Calculated properties

We ran RPA@r2SCAN on r2SCAN+rVV10 geometries on the layered hexagonal polymorph of AlN with its layers kept planar (pinned to the wurtzite polymorph's (0001) surface mesh, biaxial in-plane strain of 0%) (remark: not checked against measurements) and found that its energy relative to the wurtzite film is 435.8 meV per formula unit.